DFT results

tetragonal Mn<sub>2</sub>CoZn [P4mm, tetragonal], P = 10 GPa by r2SCAN → lowest ω<sub>opt</sub>(Γ) (< 0 if imaginary) 200.0 1/cm